Q: What does HSE06+BSE give for monoclinic KLa2NbO6 (space group No. 12) (remark: doubtful)?
A: The lowest direct exciton binding energy is 0.868 eV, the first bright exciton energy EX is 4.477 eV and the index of refraction n at a wavelength of 589 nm accounting for electron-hole attraction is 2.076.

Q: What does HSE06+BSE give for tetragonal NaO (space group No. 136)?
A: The lowest direct exciton binding energy is 3.434 eV, the first bright exciton energy EX is 2.995 eV and the absorption edge at α = 10 μm⁻¹ is 2.939 eV.

Task: estimate the HSE06+BSE result for pyrite-type GeN2 (space group No. 205).
Answer: lowest direct exciton binding energy 0.274 eV and index of refraction n at a wavelength of 589 nm accounting for electron-hole attraction 2.576

Q: What does HSE06+BSE give for monoclinic wolframite ScNbO4?
A: The lowest direct exciton binding energy is 0.636 eV, the first bright exciton energy EX is 4.719 eV and the index of refraction n at a wavelength of 589 nm accounting for electron-hole attraction is 2.342.

Q: What does HSE06+BSE give for epsilon-MoO3 (+3% (001) biaxial strain)?
A: The lowest direct exciton binding energy is 1.583 eV, the first bright exciton energy EX is 3.716 eV and the index of refraction n at a wavelength of 589 nm accounting for electron-hole attraction is 2.390.
When unstrained MoO3 (Pnma) is measured, the refractive index is 2.3.

Task: estimate the HSE06+BSE result for CsTiO6Cl (space group P312) (+1.2% biaxial strain in the (0001) plane).
Answer: lowest direct exciton binding energy 1.060 eV

Q: What does HSE06+BSE give for monoclinic HgMoO4 (space group No. 15)?
A: The lowest direct exciton binding energy is 0.614 eV and the index of refraction n at a wavelength of 589 nm accounting for electron-hole attraction is 2.388.

Task: estimate the HSE06+BSE result for zircon-type BTaO4.
Answer: lowest direct exciton binding energy 0.524 eV, first bright exciton energy EX 4.764 eV and index of refraction n at a wavelength of 589 nm accounting for electron-hole attraction 2.261

Q: What does HSE06+BSE give for trigonal LiCdBiF6 (space group No. 143)?
A: The lowest direct exciton binding energy is 0.978 eV, the first bright exciton energy EX is 5.524 eV and the index of refraction n at a wavelength of 589 nm accounting for electron-hole attraction is 1.853.

Q: What does HSE06+BSE give for gamma-P3N5 (space group No. 44)?
A: The lowest direct exciton binding energy is 0.513 eV and the index of refraction n at a wavelength of 589 nm accounting for electron-hole attraction is 2.279.

Task: estimate the G0W0+BSE result for wurtzite BeO (+2% [1-100] uniaxial strain).
Answer: lowest direct exciton binding energy 0.684 eV, first bright exciton energy EX 10.35 eV and index of refraction n at a wavelength of 589 nm accounting for electron-hole attraction 1.734
In the lab, unstrained BeO (hexagonal, P63mc) shows a refractive index of 1.719 (293 K). In the lab, unstrained BeO (wurtzite, P63mc) shows an exciton binding energy of 175 meV, or 0.175 eV.

Q: What does HSE06+BSE give for CaGa2B2O7 (space group R32)?
A: The lowest direct exciton binding energy is 1.359 eV, the first bright exciton energy EX is 4.433 eV and the index of refraction n at a wavelength of 589 nm accounting for electron-hole attraction is 1.697.

Q: What does HSE06+BSE give for alpha-cristobalite GeO2 (+3% (110) biaxial strain, out-of-plane dimension fixed)?
A: The lowest direct exciton binding energy is 0.959 eV and the index of refraction n at a wavelength of 589 nm accounting for electron-hole attraction is 1.749.
In the lab, unstrained GeO2 (amorphous) shows a refractive index of 1.6.

Q: What does HSE06+BSE give for monoclinic ScO2 (space group No. 12) (uniaxial ε_[100] = +3%, ε⊥ = 0)?
A: The lowest direct exciton binding energy is 0.794 eV, the first bright exciton energy EX is 4.476 eV and the index of refraction n at a wavelength of 589 nm accounting for electron-hole attraction is 2.172.

Q: What does HSE06+BSE give for PNO (space group I212121) (-1% biaxial strain in the (010) plane)?
A: The lowest direct exciton binding energy is 0.989 eV, the first bright exciton energy EX is 6.212 eV and the index of refraction n at a wavelength of 589 nm accounting for electron-hole attraction is 1.875.

Q: What does HSE06+BSE give for rhombohedral Sr2TeBr2 (space group No. 166) (+2.25% [0001] uniaxial strain)?
A: The lowest direct exciton binding energy is 0.466 eV, the first bright exciton energy EX is 3.465 eV and the index of refraction n at a wavelength of 589 nm accounting for electron-hole attraction is 2.197.